DFT results

Q: What does DFT (PBEsol) give for monoclinic K$_2$C$_4$N$_4$IBr [#12]?
A: The Debye temperature from elastic constants is 141.9 K.

Q: What does r2SCAN meta-GGA give for the (100) tetragonal Ag$_4$Al$_5$ surface [#139] (d$_{slab}$ = 12.8 Å)?
A: The specific surface energy is 0.84 J/m².

Task: estimate the MS1 result for Sn-site vanadium in ilmenite CdSnO$_3$ [#148] (substitution level 1/8) (remark: doubtful: it includes the strain energy of another functional's geometry).
Answer: energy of substitution -2.09 eV

Q: What does DFT (PBEsol) give for the (010) orthorhombic Rh$_2$CoCu$_2$Al$_5$ surface [#38] (d$_{slab}$ = 8.3 Å)?
A: The net spin moment is 0.01 μB/atom.

Q: What does DFT-LDA give for a Sb$_{S}$ center (next to 2 Sn and 1 Zr) in monoclinic ZrTiSn$_2$S$_8$ [#10] (substitution level 1/16)?
A: The DOS within ~0.4 eV of E$_F$ is 0.245 states/eV per atom.

Task: estimate the r2SCAN meta-GGA result for Ti substituting for Sc (8-fold site) in Sc4AgZnGa2 [R-3m] (1 in 16) (remark: doubtful).
Answer: net spin magnetic moment per cell 2.42 Bohr magnetons

Task: estimate the optB88-vdW+U+SOC result for a Cr$_{Sn}$ center in 4H-SnS$_2$ (substitution level 1/8) (remark: doubtful: the moment doesn't fit the electron count, so bands are partly filled on this k-mesh).
Answer: net spin magnetic moment per cell 2.627 Bohr magnetons, largest single-site spin moment (m$_{max}$) 3.152 Bohr magnetons and maximum on-site orbital magnetic moment (absolute value) 0.024 Bohr magnetons

Q: What does HSE06 hybrid DFT give for the (11-20) surface of HfZr2S6 [P-3m1] (9.4 Å film)?
A: The conduction band minimum below the vacuum level is 4.65 eV.

Q: What does r2SCAN meta-GGA give for a neutral v$_{Co}$ center in tetragonal Mo$_2$CoNi [#123] (32 atoms/cell)?
A: The average outward breathing displacement of the defect's nearest neighbours is -0.009 Å and the max. displacement of host atoms is 0.083 Å.

Task: estimate the r2SCAN meta-GGA result for a neutral Pt$_{Al}$ center (5-fold site) in tetragonal SrPtAl$_6$ [#123] (32-atom supercell, referenced to the pure elements) (remark: doubtful).
Answer: ΔE$_f$ -2.35 eV

Q: What does HSE12s give for the (11-20) surface of CuIrS2 [R-3m] (3.6 Å film)?
A: The work function Φ is 5.10 eV.

Q: What does r2SCAN meta-GGA give for a neutral v$_{Pt}$ center in tetragonal Y$_2$PtNiC [#123] (30 atoms/cell)?
A: The DOS within ~0.4 eV of E$_F$ is 0.488 states/eV per atom.

Task: estimate the AM05 result for hexagonal Ag$_3$Al [#187].
Answer: DOS within ~0.2 eV of E$_F$ 0.195 states/eV per atom

Q: What does HSE06 hybrid DFT give for the (010) orthorhombic Fe$_5$Si surface [#65] (d$_{slab}$ = 5.9 Å)?
A: The DOS within ~0.2 eV of E$_F$ is 0.319 states/eV per atom, the near-E$_F$ spin polarization is -25.19 % and the largest single-site spin moment (m$_{max}$) is 3.109 Bohr magnetons.

Task: estimate the HSE06 hybrid DFT result for the (10-10) hexagonal Sc$_3$Cu$_3$SiGe$_2$ surface [#189] (d$_{slab}$ = 16.7 Å).
Answer: calculated band gap E$_g$ 0.00 eV

Task: estimate the DFT (PBEsol) result for the (10-10) surface of HfPtAl [P-62m] (6.1 Å film).
Answer: work function Φ 4.11 eV